Computed values

According to HSE06, a complex of Hf-site Nb and Hf-site Si (NbHf–SiHf) in baddeleyite-type hafnium(IV) oxide (in its lowest form at each charge) (remark: the supercell may bias an open shell's anisotropy; not checked against measurements) has a formation energy shift per percent of tensile biaxial (001) strain, q = -1, at E_F = E_V of 212 meV/% and a first derivative of the defect formation energy with respect to tensile strain, [100] uniaxial stress, q = -1, Fermi level pinned at the top of the valence band of 1 meV/%.
According to HSE06, a complex of O-site Cl and Zr-site Mg (ClO–MgZr) in monoclinic zirconium(IV) oxide (space group P2_1/c) (in its lowest form at each charge) (remark: the supercell may bias an open shell's anisotropy; unreliable, as a carrier is only weakly bound; not checked against measurements) has a formation energy shift per percent of tensile biaxial (001) strain, q = -2, at E_F = E_V of -216 meV/% and a first derivative of the defect formation energy with respect to tensile strain, [100] uniaxial stress, q = -2, Fermi level pinned at the top of the valence band of -117 meV/%.
According to HSE06, Ta on Ge's site in rutile GeO2 (space group P42/mnm) (in its lowest form at each charge) (remark: the supercell may bias an open shell's anisotropy; not checked against measurements) has a biaxial strain coefficient of the formation energy, (001) plane, tensile strain positive, charge state q = 0 of -81 meV/% and a slope of defect formation energy vs. axial tensile strain, uniaxial stress in the [100] direction, q = 0 of -22 meV/%.
According to HSE06, a complex of Zr-site Al and Hf-site W (AlZr–WHf) in ordered Hf0.5Zr0.5O2 (space group Pc) (an ordered alloy, in its lowest form at each charge) (remark: the supercell may bias an open shell's anisotropy; not checked against measurements) has a biaxial strain coefficient of the formation energy, (001) plane, tensile strain positive, charge state q = 0 of 181 meV/% and a slope of defect formation energy vs. axial tensile strain, uniaxial stress in the [100] direction, q = 0 of 40 meV/%.
At the HSE06 level, Fe on Sn's site in rutile SnO2 (space group P42/mnm) (in its lowest form at each charge) (remark: the supercell may bias an open shell's anisotropy; not checked against measurements) shows a biaxial strain coefficient of the formation energy, (001) plane, tensile strain positive, charge state q = 0 of 4 meV/% and a slope of defect formation energy vs. axial tensile strain, uniaxial stress in the [100] direction, q = 0 of 1 meV/%.
According to r2SCAN, a complex of Hf-site La and Si-site P (LaHf–PSi) in zircon-type hafnium(IV) silicate (in its lowest form at each charge) (remark: the supercell may bias an open shell's anisotropy; not checked against measurements) has a formation energy shift per percent of tensile biaxial (001) strain, q = +1, at E_F = E_V of -329 meV/%, a lowest slope of formation energy vs. tensile strain among defect orientations, uniaxial stress along [100], charge +1, Fermi level at the valence band maximum of -170 meV/% and a max. dE_f/dε over orientations (uniaxial stress ∥ [100], tensile ε > 0, q = +1, E_F = E_VBM) of -142 meV/%.
At the r2SCAN level, a complex of Si-site Mg and O-site N (MgSi–NO) in quartz (silicon(IV) oxide) (space group P3_221) (in its lowest form at each charge) (remark: the supercell may bias an open shell's anisotropy; depends on the cell's size; not checked against measurements) shows a formation energy shift per percent of tensile biaxial (001) strain, q = +1, at E_F = E_V of -24 meV/%, a lowest slope of formation energy vs. tensile strain among defect orientations, uniaxial stress along [100], charge +1, Fermi level at the valence band maximum of -24 meV/% and a max. dE_f/dε over orientations (uniaxial stress ∥ [100], tensile ε > 0, q = +1, E_F = E_VBM) of 0 meV/%.
According to r2SCAN, a complex of Al-site Ca and Al-site Zn (CaAl–ZnAl) in α-aluminum(III) oxide (space group R-3c) (in its lowest form at each charge) (remark: the supercell may bias an open shell's anisotropy; not checked against measurements) has a formation energy shift per percent of tensile biaxial (001) strain, q = -1, at E_F = E_V of -580 meV/%, a lowest slope of formation energy vs. tensile strain among defect orientations, uniaxial stress along [100], charge -1, Fermi level at the valence band maximum of -239 meV/% and a max. dE_f/dε over orientations (uniaxial stress ∥ [100], tensile ε > 0, q = -1, E_F = E_VBM) of -183 meV/%.
According to HSE06, a complex of Ga-site Fe and Ga-site Si (FeGa–SiGa) in beta-gallium sesquioxide (space group C2/m) (in its lowest form at each charge) (remark: the supercell may bias an open shell's anisotropy; not checked against measurements) has a biaxial strain coefficient of the formation energy, (001) plane, tensile strain positive, charge state q = 0 of -31 meV/% and a slope of defect formation energy vs. axial tensile strain, uniaxial stress in the [100] direction, q = 0 of -13 meV/%.
At the DD-r2SCAN level, a complex of Mg-site Ga and Mg-site Li (GaMg–LiMg) in periclase (magnesium monoxide) (in its lowest form at each charge) (remark: the supercell may bias an open shell's anisotropy; not checked against measurements) shows a lowest (most negative or least positive) strain derivative of the formation energy among defect orientations, (001) biaxial tension, charge state +1, Fermi level at the valence band maximum of -3 meV/%, an upper bound over defect orientations of the formation energy change per unit tensile biaxial strain in the (001) plane, charge +1, Fermi level at VBM of 21 meV/%, a lowest slope of formation energy vs. tensile strain among defect orientations, uniaxial stress along [110], charge +1, Fermi level at the valence band maximum of -3 meV/% and a max. dE_f/dε over orientations (uniaxial stress ∥ [110], tensile ε > 0, q = +1, E_F = E_VBM) of 12 meV/%.
According to DD-r2SCAN, a complex of Zr-site La and a vacant O site (LaZr–VO) in zircon (ZrSiO4) (in its lowest form at each charge) (remark: the supercell may bias an open shell's anisotropy; not checked against measurements) has a formation energy shift per percent of tensile biaxial (001) strain, q = -2, at E_F = E_V of -198 meV/%, a lowest slope of formation energy vs. tensile strain among defect orientations, uniaxial stress along [100], charge -2, Fermi level at the valence band maximum of -137 meV/% and a max. dE_f/dε over orientations (uniaxial stress ∥ [100], tensile ε > 0, q = -2, E_F = E_VBM) of -51 meV/%.
At the r2SCAN level, a complex of O-site Cl and O-site Cl (ClO–ClO) in cubic Cu2O (red copper oxide) (space group Pn-3m) (in its lowest form at each charge) (remark: the supercell may bias an open shell's anisotropy; not checked against measurements) shows a lowest (most negative or least positive) strain derivative of the formation energy among defect orientations, (001) biaxial tension, charge state +1, Fermi level at the valence band maximum of -21 meV/%, an upper bound over defect orientations of the formation energy change per unit tensile biaxial strain in the (001) plane, charge +1, Fermi level at VBM of -13 meV/%, a lowest slope of formation energy vs. tensile strain among defect orientations, uniaxial stress along [110], charge +1, Fermi level at the valence band maximum of -58 meV/% and a max. dE_f/dε over orientations (uniaxial stress ∥ [110], tensile ε > 0, q = +1, E_F = E_VBM) of 49 meV/%.